Task: estimate the PBEsol on HSE06 geometries result for the complex formed by a N vacancy and Sc on the Ga site in α-GaN (charge -1, spin 1, about Cs symmetry, nucleus: Ga with 3 N at 1.99 to 2.01 Å, 2.89 Å from the atom with the most spin, mean of 2 alike) (remark: the ground state is unsure).
Answer: ⁶⁹Ga nuclear quadrupole coupling eQV_zz/h -9.82 MHz and local spin population from Voronoi analysis 0.251 electrons